Simulation summary

1. monoclinic HfO2, Fe_{Hf}, charge +2, spin 3, about C1 symmetry, nucleus: O with 1 Fe at 1.95 Å and 3 Hf at 2.24 to 2.64 Å, 1.95 Å from the atom with the most spin: HSE (remark: a lower, rearranged state exists) isotropic hyperfine interaction with the oxygen-17 nucleus -6.82 MHz, oxygen-17 anisotropic hyperfine constant b, defined by A∥ = a + 2b -3.18 MHz, eQV_zz/h at the ¹⁷O nucleus -3.46 MHz, quadrupole asymmetry parameter 0.82, Voronoi spin population of the atom 0.138 electrons, site-projected net spin of s character (PAW sphere) 0.005 electrons
2. a free-standing (101) film of 6 cation layers cut from tetragonal (P42/nmc) HfO2, indexed on a 3.6 × 3.6 × 5.2 Å cell, bare, doped with 1 Si for Hf per 45 Å² cell, dopants in the middle layers: one-shot HSE06 on r²SCAN+rVV10 orbitals and geometries (remark: not checked against measurements; the k-mesh can miss a band edge) ionization potential (IP) at the face with the higher vacuum level 7.81 eV, ionisation energy I measured to the lower of the slab's two vacuum levels 7.70 eV, higher-vacuum-level-side electron affinity 2.23 eV, electron affinity (EA) on the lower-vacuum-level side 2.12 eV, calculated band gap (counting any surface states) 5.58 eV
3. TaC (Fm-3m), H migration by the interstitial mechanism, no tunneling, under 1 bar of H2, as if the solution stayed dilute and no compound formed: r²SCAN + harmonic transition-state theory (remark: not checked against measurements) log₁₀[Φ/(atoms m⁻¹ s⁻¹)] at 100 °C -15.9, log₁₀[Φ/(atoms m⁻¹ s⁻¹)] at 400 °C -0.2, log₁₀[Φ/(atoms m⁻¹ s⁻¹)] at 800 °C 7.2
4. CaZn11 (I41/amd), r2SCAN structure: LAK ⟨vF⟩ 8.68 ×10⁵ m/s
5. PtSi (Pnma, No. 62), V_{Pt}: PBEsol + dilute-defect thermodynamics (remark: not checked against measurements; the crystal distorts easily, so it may depend on the cell) effective defect formation energy in the stoichiometric compound at low temperature 0.48 eV
6. clean ruthenium (0001) surface, reaction Ru(EtCp)(NC4H4) → Ru(EtCp)* + NC4H4* (Ru(EtCp)(NC4H4) = (ethylcyclopentadienyl)(pyrrolyl)ruthenium) at a full inhibitor layer of acetic acid (bound by AcOH → C2H3O2* + ½ H2; 7.6 per nm²), 1.57 nm² supercell, gas pressure 10 Pa: transition-state theory on rev-vdW-DF2//r²SCAN+rVV10 (remark: not checked against measurements; a structure isn't fully relaxed; a surface atom is drawn up, over an unknown barrier; from a constrained structure, not a true saddle; its electronic state is in doubt; the final products' energy is unknown; the inhibitors move aside, over an unknown barrier; with estimated vibrations) log10 of the net rate per site in s⁻¹ at 150 °C, for this reaction in the absence of competing ones -92.4, log10 of the net rate per site in s⁻¹ at 250 °C, for this reaction in the absence of competing ones -75.0, log10 of the net rate per site in s⁻¹ at 350 °C, for this reaction in the absence of competing ones -63.1
7. NiSi2 (Fm-3m, No. 225), interstitial fluorine diffusion, path: the lowest for long-range travel: r²SCAN (remark: not checked against measurements) lowest eigenvalue of the saddle-point elastic dipole tensor relative to the orientation-averaged ground state (positive for lattice expansion) -3.4 eV, intermediate principal value of the saddle-point elastic dipole tensor relative to the orientation-averaged ground state (positive = expansive) 9.4 eV, max. principal value of the migration dipole tensor, transition state minus orientational average of the ground state (> 0 for expansion) 14.9 eV
8. gas-phase dissociative electron attachment e⁻ + RhCp(CO)(NMe3) → Rh(CO)(NMe3)⁻ + Cp: B2GP-PLYP-D3(BJ)//ωB97X-D3(BJ) (remark: not checked against measurements) thermodynamic threshold (T = 0 K) 2.02 eV